Calculated properties

We ran r2SCAN on NiBiPb<sub>6</sub>TlSi<sub>6</sub>O<sub>21</sub> (#148) and found that its calculated electronic band gap is 2.66 eV.
When BaNaAsSe<sub>3</sub> (#147) is calculated with r²SCAN+D3, the ΔH<sub>f</sub> is -1.22 eV per atom.
We ran HSE06 on HfB2O5 (P21) (temperature: 300) and found that its κ<sub>L</sub> along c at room temperature (HSE06, phonon BTE) is 10.96 W/m-K.
When GeS (#166) (wavelength: 670, thickness: 2500, diameter: 30, bias: 5, gap: HSE06, bands: semilocal, shift: 0.5) is calculated with a photodiode's simulation (drift-diffusion from r²SCAN+rVV10 and HSE06, with an input set by hand) (remark: with an input set by hand), the photodiode 3 dB bandwidth is 4.45 GHz, the QE (λ = 670 nm) is 100 %, the bandwidth-efficiency product (BEP) is 4.45 GHz and the photodiode saturation current density is 553.5 A/cm².
When GaPON<sub>2</sub> (#9) is calculated with HSE06, the magnetic moment is 0.00 μ_B/atom.
We ran r2SCAN on Pd<sub>3</sub>LuSe<sub>4</sub> (#223) and found that its ΔH<sub>f</sub> is -0.82 eV per atom.
We ran r²SCAN+rVV10 on AgHgInS3 (C2221) and found that its density ρ is 5.85 g/cm³, its ΔE vs. competing phases is 16 meV per atom and its E<sub>coh</sub> is 3.07 eV per atom.
When a (100)-oriented surface of CaGeO<sub>3</sub> perovskite (#62) is calculated with r2SCAN, the surface energy σ is 1.33 J m⁻².
When MgNd<sub>3</sub>PbSb<sub>3</sub>O<sub>14</sub> (#166) is calculated with r2SCAN, the density ρ is 7.06 g/cm³ and the ΔE vs. competing phases is -5 meV per atom.
When BiNaSe<sub>2</sub> (#15) is calculated with r²SCAN+rVV10, the atomic volume is 26.4 A^3/atom.
When CaSc3O5 (Cmcm) is calculated with r2SCAN, the shear modulus of elasticity is 90 GPa and the Young modulus is 228 GPa.
When CuCrO2 (P63/mmc) (temperature: 300) is calculated with Boltzmann equation in the hybrid HSE06, the average fractional linewidth Γ/ω at room temperature from the HSE06 phonon BTE is 0.58 % and the κ<sub>C</sub>/(κ<sub>P</sub> + κ<sub>C</sub>) at room temperature (phonon BTE, HSE06) is 0.18 %.